Calculated properties

cubic Rb2TeCl6(110) grown on cubic GaAs(110); r2SCAN+rVV10; work per unit area to separate the interface into two free surfaces: 0.602 J/m²; shortest film–substrate distance: 2.27 Å; interface dipole: -0.683 eV
tetragonal BaZrN2(001) grown on hexagonal MoSe2(0001); r2SCAN+rVV10; work per unit area to separate the interface into two free surfaces: 0.540 J/m²; shortest film–substrate distance: 3.46 Å; interface dipole: -2.02 eV
hexagonal YSi2(10-10) grown on cubic Cu(100); r2SCAN+rVV10; work per unit area to separate the interface into two free surfaces: 2.73 J/m²; shortest film–substrate distance: 2.22 Å; Φ(YSi2) − Φ(Cu): -0.0379 eV
trigonal CaCd2As2(10-11) grown on cubic InP(100); r2SCAN+rVV10; work per unit area to separate the interface into two free surfaces: 0.779 J/m²; shortest film–substrate distance: 2.56 Å; interface dipole: -0.567 eV
orthorhombic Ge2ON2(100) grown on cubic SiGe(110), coincidence cell 2; r2SCAN+rVV10; work per unit area to separate the interface into two free surfaces: 3.13 J/m²; shortest film–substrate distance: 1.63 Å; interface dipole: 2.85 eV
P-3m1 Ge2Sb2Te5(0001) on P63/mmc MoS2(0001); r2SCAN+rVV10; work per unit area to separate the interface into two free surfaces: 0.286 J/m²; shortest film–substrate distance: 3.55 Å; interface dipole: -0.165 eV
TiO2(110) (P4_2/mnm) grown on orthorhombic MgTe2O5(110); r2SCAN+rVV10; work per unit area to separate the interface into two free surfaces: 0.679 J/m²; shortest film–substrate distance: 1.95 Å; interface dipole: 0.392 eV
hexagonal YSi2(10-11) grown on tetragonal Ba2SnO4(001), coincidence cell 2; r2SCAN+rVV10 (remark: this method failed a lab check: work of separation); work per unit area to separate the interface into two free surfaces: 0.655 J/m²
Fd-3m MgAl2O4(111) on Cmc21 Ca3Ti2O7(110); r2SCAN+rVV10; work per unit area to separate the interface into two free surfaces: 2.57 J/m²; shortest film–substrate distance: 1.89 Å; interface dipole: 0.0855 eV
rhombohedral GaF3(01-12) grown on rhombohedral LaAlO3(0001); r2SCAN+rVV10; work per unit area to separate the interface into two free surfaces: 2.08 J/m²; shortest film–substrate distance: 1.76 Å; interface dipole: 3.17 eV
rhombohedral SmSI(0001) grown on trigonal InSiTe3(0001); r2SCAN+rVV10; work per unit area to separate the interface into two free surfaces: 0.179 J/m²; shortest film–substrate distance: 3.88 Å; interface dipole: -0.0674 eV
orthorhombic BaTiO3(100) grown on cubic DyNiSb(100); r2SCAN+rVV10; work per unit area to separate the interface into two free surfaces: 1.67 J/m²; shortest film–substrate distance: 1.80 Å; interface dipole: 0.226 eV